First-principles data

SOGGA predicts that MgCdHgZnS4 (space group No. 82) has a shear sound speed (polycrystalline) of 2.019 km/s and an elastic Debye temperature θ_D of 239.4 K.
mBEEF predicts that GaAlAsSb (space group Pmm2) has a near-Fermi-level density of states (DOS, window half-width ≈ 0.4 eV) of 0.401 states/eV per atom.